1. Zn$_2$TeSe (P3m1), (10$\bar{1}$0) face, ZnTe-terminated, with ZnSe beneath, from the bulk band edges: DFT-HSE06 ionization potential 5.61 eV
2. O3-sodium ferrite, (10$\bar{1}$1) face, terminated by half a plane of Na, with O beneath, from the bulk band edges: DFT-HSE06 ionization potential 5.00 eV
3. Ni$_3$Fe$_4$P$_6$O$_{24}$ (P$\bar{1}$), (001) face, terminated by half a plane of O, with FeO beneath, from the bulk band edges: DFT-HSE06 ionization potential 8.31 eV
4. AlFe$_4$VSi$_2$ (R$\bar{3}$m), (10$\bar{1}$1) face, Al-terminated, with Fe beneath, from the bulk band edges: DFT-HSE06 ionization potential 3.82 eV
5. rock-salt sodium chloride (Fm$\bar{3}$m), (100) face, NaCl-terminated, with NaCl beneath, from the bulk band edges: DFT-r2SCAN ionization potential 6.99 eV [experiment: NaCl (Fm-3m): ionisation energy = 8.54 eV (photoelectric threshold)]
6. perovskite barium stannate, (100) face, SnO$_2$-terminated, with BaO beneath, from the bulk band edges: DFT-HSE06 ionization potential 6.58 eV [experiment: BaSnO3 (Pm-3m): ionisation energy = 7.01 eV]
7. AlPtTa (F$\bar{4}$3m), (110) face, AlPtTa-terminated, with AlPtTa beneath, from the bulk band edges: DFT-HSE06 ionization potential 5.04 eV
8. TiCu$_4$S$_4$ (I$\bar{4}$2m), (102) face, TiCu4S4-terminated, with TiCu4S4 beneath, from the bulk band edges: DFT-HSE06 ionization potential 5.71 eV